Simulation summary

formula & case & functional & remark & result \\
\hline
amorphous phase of CaMgSi$_2$O$_6$ & one N2 molecule, static geometry at the minimum-energy site of one simulation cell, centre 2.26 Å from the closest atom of the guest-free glass, closest contact N···O = 2.43 Å & r²SCAN+rVV10 & a learned potential made the glass & overall charge on the molecule by Bader partitioning -0.07 e; length of the intramolecular bond (r$_{intra}$) 1.110 Å; maximum atomic displacement of the glass 0.34 Å; strain energy of the glass network 0.30 eV \\
amorphous phase of SnO$_2$ & one N2 molecule, at one cell's bottleneck, in a ring of 5 Sn and 5 O atoms, centred 1.64 Å from the nearest atom of the undisturbed glass, closest contact N to O 2.26 Å, at the transition state & r²SCAN+rVV10 & a learned potential made the glass; bonds of the glass change; for the intact gas, which may also react with the glass & overall charge on the molecule by Bader partitioning -0.11 e; length of the intramolecular bond (r$_{intra}$) 1.121 Å; maximum atomic displacement of the glass 1.87 Å; strain energy of the glass network 2.85 eV; residual E$_{strain}$ (gas removed) 1.06 eV \\
amorphous phase of LaAlO$_3$ & one H2 molecule, static geometry at the minimum-energy site of one simulation cell, centre 2.58 Å from the closest atom of the guest-free glass, closest contact H···O = 2.27 Å & r²SCAN+rVV10 & a learned potential made the glass & overall charge on the molecule by Bader partitioning -0.02 e; length of the intramolecular bond (r$_{intra}$) 0.758 Å; maximum atomic displacement of the glass 0.14 Å; strain energy of the glass network 0.02 eV \\
amorphous phase of Hf$_2$Si$_2$O$_5$N$_2$ & one H2 molecule, at one cell's bottleneck, in a ring of 3 Hf, 2 Si, 2 N and 3 O atoms, centred 1.61 Å from the nearest atom of the undisturbed glass, closest contact H to O 1.75 Å, at the transition state & r²SCAN+rVV10 & a learned potential made the glass & overall charge on the molecule by Bader partitioning -0.03 e; length of the intramolecular bond (r$_{intra}$) 0.759 Å; maximum atomic displacement of the glass 0.71 Å; strain energy of the glass network 0.59 eV \\
amorphous phase of Y$_2$O$_3$ & one N2 molecule, static geometry at the minimum-energy site of one simulation cell, centre 1.41 Å from the closest atom of the guest-free glass, closest contact N···O = 2.51 Å & r²SCAN+rVV10 & a learned potential made the glass; bonds of the glass change; counted from a lower form of the glass & overall charge on the molecule by Bader partitioning -0.22 e; length of the intramolecular bond (r$_{intra}$) 1.121 Å; maximum atomic displacement of the glass 2.35 Å; strain energy of the glass network 0.19 eV \\
amorphous As2Se3 & one CO molecule, at one cell's lowest site, centred 2.67 Å from the nearest atom of the undisturbed glass, closest contact C to Se 3.16 Å, at rest & r²SCAN+rVV10 & a learned potential made the glass & overall charge on the molecule by Bader partitioning -0.10 e; length of the intramolecular bond (r$_{intra}$) 1.142 Å; maximum atomic displacement of the glass 0.82 Å; strain energy of the glass network 0.11 eV \\
amorphous phase of MgSiO$_3$ & one N2 molecule, at one cell's bottleneck, in a ring of 3 Mg, 3 Si and 6 O atoms, centred 1.32 Å from the nearest atom of the undisturbed glass, closest contact N to Mg 2.33 Å, at the transition state & r²SCAN+rVV10 & a learned potential made the glass; bonds of the glass change; a lower path may be missing; the top is approximate, as no saddle converged & overall charge on the molecule by Bader partitioning -0.10 e; length of the intramolecular bond (r$_{intra}$) 1.116 Å; maximum atomic displacement of the glass 1.24 Å; strain energy of the glass network 2.37 eV \\
amorphous phase of HfO$_2$ & one triplet O2 molecule, at one cell's bottleneck, in a ring of 4 Hf and 4 O atoms, centred 1.73 Å from the nearest atom of the undisturbed glass, closest contact O to O 2.17 Å, at the transition state & r²SCAN+rVV10 & a learned potential made the glass; bonds of the glass change; the search can miss sites where the gas takes an electron or reacts; for the intact gas, which may also react with the glass; the gas is partly an ion, which semilocal DFT favours; some of the gas's spin passes to the glass; a lower path may be missing; the top is approximate, as no saddle converged & overall charge on the molecule by Bader partitioning -0.54 e; guest-to-free-molecule spin moment ratio 0.69; length of the intramolecular bond (r$_{intra}$) 1.312 Å; maximum atomic displacement of the glass 0.98 Å; strain energy of the glass network 1.41 eV; residual E$_{strain}$ (gas removed) 0.24 eV \\
amorphous Si$_{40}$O$_{70}$ cell representing SiOₓ at x = 1.75 & one N2 molecule, static geometry at the minimum-energy site of one simulation cell, centre 3.39 Å from the closest atom of the guest-free glass, closest contact N···O = 3.22 Å & r²SCAN+rVV10 & the glass is a bond-switching model & overall charge on the molecule by Bader partitioning 0.00 e; length of the intramolecular bond (r$_{intra}$) 1.112 Å; maximum atomic displacement of the glass 0.04 Å; strain energy of the glass network 0.00 eV \\
amorphous phase of GeSe$_2$ & one CO2 molecule, static geometry at the minimum-energy site of one simulation cell, centre 3.15 Å from the closest atom of the guest-free glass, closest contact C···Se = 3.34 Å & r²SCAN+rVV10 & a learned potential made the glass & overall charge on the molecule by Bader partitioning -0.07 e; maximum intramolecular bond distance 1.170 Å; maximum atomic displacement of the glass 0.20 Å; strain energy of the glass network 0.02 eV \\
amorphous phase of GeSe & one N2 molecule, at one cell's bottleneck, in a ring of 11 Ge and 5 Se atoms, centred 1.8 Å from the nearest atom of the undisturbed glass, closest contact N to Se 2.88 Å, at the transition state & r²SCAN+rVV10 & a learned potential made the glass; the top is approximate, as no saddle converged & overall charge on the molecule by Bader partitioning -0.10 e; length of the intramolecular bond (r$_{intra}$) 1.115 Å; maximum atomic displacement of the glass 1.38 Å; strain energy of the glass network 1.02 eV \\